Calculated properties

Compound, Symmetry, Case, Functional, Remark, Result, lab value
a free-standing (100) film of 6 cation layers cut from antipolar orthorhombic (Pbca) Hf0.5Zr0.5O2, -, "indexed on a 10.0 × 5.2 × 5.1 Å cell, Hf and Zr in alternate planes, with 2 × (O added as a peroxide) on each face per 27 Å² cell", LDA on r2SCAN+rVV10 geometries, not checked against measurements, "surface energy (mean of both faces, relative to the crystal and free O2 at 0 K) 1.77 J/m2; energy relative to the bulk monoclinic (P21/c) phase and free O2 at 0 K 515.9 meV per cation; energy of the crystal that it was cut from relative to the bulk monoclinic (P21/c) phase 26.8 meV per cation; magnitude of the difference between its faces' vacuum levels 0.01 eV", -
free-standing (101)-cut membrane of rutile-structured TiO₂ (P42/mnm) comprising 6 cationic layers, -, "2×1 supercell of 50 Å², on each face 1 O sites each replaced by 2 Cl", LDA on r2SCAN+rVV10 geometries, not checked against measurements, "surface energy (mean of both faces, relative to the crystal and free HCl and H2O at 0 K) 0.85 J/m2; energy change from the bare film (per O replaced by 2 Cl, taking up HCl and giving off H2O, negative if favorable) -1.600 eV; magnitude of the difference between its faces' vacuum levels 0.02 eV", -
unsupported (110) thin film of fluorite-structured CeO₂ (Fm-3m) with 8 cation layers, -, NH₃ coverage of 2 per 42 Å² on each side, r2SCAN+rVV10, not checked against measurements, "surface energy (mean of both faces, relative to the crystal and free NH3 at 0 K) 0.79 J/m2; energy relative to the bulk cubic (fluorite, Fm-3m) phase and free NH3 at 0 K 256.5 meV per cation; energy change from the bare film (per NH3 taken up, negative if favorable) -0.839 eV", -
a free-standing (100) film of 8 cation layers cut from rock salt (Fm-3m) AlN, -, "2×2 cell, with 2 HF taken up on each face per 32 Å² cell", LDA on r2SCAN+rVV10 geometries, not checked against measurements; it may have no barrier to the lower form; only metastable, "surface energy (mean of both faces, relative to the crystal and free HF at 0 K) 0.01 J/m2; energy relative to the bulk wurtzite (P63mc) phase and free HF at 0 K 189.8 meV per cation; energy change from the bare film (per HF taken up, negative if favorable) -1.717 eV", -
(110) slab in vacuum with 4 cation layers cleaved from bulk α-PbO₂-type SnO₂ (space group Pbcn), -, "Miller indices referred to a 4.7 × 5.7 × 5.2 Å cell, 2 HF adsorbed per 39 Å² surface cell on each side", one-shot HSE06 on r2SCAN+rVV10 orbitals and geometries, not checked against measurements, "surface energy (mean of both faces, relative to the crystal and free HF at 0 K) -0.41 J/m2; energy relative to the bulk rutile (P42/mnm) phase and free HF at 0 K -64.1 meV per cation; energy of the crystal that it was cut from relative to the bulk rutile (P42/mnm) phase 59.5 meV per cation; energy change from the bare film (per HF taken up, negative if favorable) -2.193 eV", -
"substrate-free ZrO₂ film 6 cation layers thick, cut parallel to the (100) plane of the non-polar Pbcn crystal", -, "Miller indices referred to a 5.0 × 5.6 × 5.2 Å cell, NH substituted for O, 1 per 29 Å² surface cell on each side", r2SCAN+rVV10, not checked against measurements; the Pbcn crystal isn't quite a minimum; it may have no barrier to the lower form; only metastable, "surface energy (mean of both faces, relative to the crystal and free NH3 and H2O at 0 K) 2.75 J/m2; energy relative to the bulk monoclinic (P21/c) phase and free NH3 and H2O at 0 K 973.5 meV per cation; energy above the lowest structure found for this film 128 meV per cation", -
cubic Co, Fm3̄m, "(111)-oriented surface, assuming the surface does not reconstruct", r2SCAN+rVV10 on rescaled PBEsol geometries, not checked against measurements, surface energy 2.70 J/m2, "Co (Fm-3m): mean surface energy = 1.95 J/m² (solid-vapour, near melting point)"
vacuum-separated HfO₂ (001) slab containing 6 cation planes and constructed from the antipolar orthorhombic structure (space group Pbca), -, "orientation referred to a 10.0 Å × 5.2 Å × 5.0 Å cell, in-plane strain εxx = εyy = +1.5%, uncovered faces", PBEsol on r2SCAN+rVV10 geometries, not checked against measurements; it may have no barrier to the lower form; only metastable, "surface energy (mean of both faces, relative to the equally strained crystal) 1.82 J/m2; energy relative to the bulk monoclinic (P21/c) phase without strain 572.1 meV per cation; magnitude of the difference between its faces' vacuum levels 0.00 eV", -
a free-standing (101) film of 6 cation layers cut from rutile (P42/mnm) GeO2, -, "in-plane lattice relaxed, with areas as cut, bare", r2SCAN on r2SCAN+rVV10 geometries, not checked against measurements, surface energy (mean of both faces) 1.79 J/m2; energy relative to the bulk rutile (P42/mnm) phase 431.1 meV per cation; magnitude of the difference between its faces' vacuum levels 0.00 eV, -